First-principles data

- diamond cubic Si [Fd-3m], Y on Si's site, net spin 0 μB at charge +1 and 1 μB at charge 0: r²SCAN (remark: this method missed its lab check) transition level above valence band (+1/0) 0.14 eV, transition level below conduction band (+1/0) 0.64 eV
- monoclinic HfO₂, N-on-O substitution adjacent to an Al-on-Hf substitution (N_O–Al_Hf), ground-state configuration in each charge state: DD-r²SCAN (remark: the pair may not be bound; its two charges lie on unlike sites or axes; not checked against measurements) transition level above valence band (+2/-2) 2.80 eV, pressure coefficient of the transition level's height above the valence band (+2/-2) 6 meV/GPa, pressure coefficient of the transition level's depth below the conduction band (+2/-2) 2 meV/GPa
- Fe_i (intralayer) in free-standing monolayer 2H-MoTe₂: r²SCAN+rVV10 + spin-orbit coupling (remark: such values missed their lab check) transition level above valence band (0/-1) 1.11 eV, transition level below conduction band (0/-1) -0.08 eV, transition level relative to the vacuum level (0/-1) -3.83 eV, transition level above valence band (-1/-2) 1.84 eV, transition level below conduction band (-1/-2) -0.80 eV, transition level relative to the vacuum level (-1/-2) -3.11 eV
- interstitial O in non-crystalline In-Ga oxide of metal ratio In:Ga = 2:1, peroxo site, q = 0 geometry: d(O–Ga) = 1.98 Å, d(O–In) = 2.26 Å, d(O′–In) = 2.22 and 2.24 Å: r²SCAN (remark: a learned potential made the glass; not checked against measurements, and a related check on crystals missed; one site in one model) transition level above valence band (0/-2) 0.79 eV
- InGaZnO4 [P2/m], S on O's site, with its cations ordered, on the O site with 2 Ga + 2 Zn neighbours at a mean 2.03 Å, net spin 1 μB at charge +1 and 0 μB at charge 0, in a metastable form at charge 0: HISS (remark: one charge is never the lowest (negative U); this method missed its lab check) transition level above valence band (+1/0) 1.24 eV, transition level below conduction band (+1/0) 2.80 eV
- ScAl7N8 [Cm], interstitial Zn, an ordered alloy: HSE06 (remark: a charge may not be stable; a lower state may be missing; not converged with the cell's size; the host's gap may be too narrow; this method missed its lab check) transition level above valence band (-1/-2) 5.18 eV, transition level below conduction band (-1/-2) 0.19 eV
- 4H-SiC [P6₃mc], Cu-on-Si substitution (Cu_Si), hexagonal Si site, spin moment 1 μB in charge state -2 and 0 μB in charge state -3: HSE06 transition level above valence band (-2/-3) 2.76 eV, transition level below conduction band (-2/-3) 0.38 eV
- Pb2ZrTiO6 [R3m], As on Zr's site: DD-RSH-CAM (remark: this method missed its lab check) transition level above valence band (+1/-1) 2.26 eV, transition level below conduction band (+1/-1) 2.13 eV
- one Sn adatom on unsupported puckered single-layer SnSe: HSE06 (remark: such values missed their lab check) transition level above valence band (0/-1) 1.38 eV, transition level below conduction band (0/-1) 0.22 eV, transition level relative to the vacuum level (0/-1) -3.39 eV
- diamond (C), substitutional Ni (Ni_C): HSE06 (remark: less sure for a partly filled d or f shell; the host's gap may be too narrow; this method missed its lab check) transition level above valence band (+1/0) 1.51 eV, transition level below conduction band (+1/0) 3.79 eV, transition level above valence band (0/-1) 2.42 eV, transition level below conduction band (0/-1) 2.88 eV, transition level above valence band (-1/-2) 4.73 eV, transition level below conduction band (-1/-2) 0.57 eV; vs experimental value: C (diamond, Fd-3m): defect level above the valence band = 3 eV (for Ni, substitutional Ni, 0/- transition (acceptor), photo-EPR)
- c-BP, Ta-on-B substitution (Ta_B): G₀W₀@r²SCAN + r²SCAN relaxation energies (remark: spin-orbit coupling matters here, and is left out; less sure for a partly filled d or f shell; a charge may not be stable; not converged with the cell's size; not checked against measurements) transition level above valence band (+2/+1) 0.67 eV
- 2H-MoS2 [P63/mmc], As on Mo's site: r²SCAN+rVV10 with HSE06 band edges (remark: this method missed its lab check) transition level above valence band (0/-1) 0.38 eV, transition level below conduction band (0/-1) 1.10 eV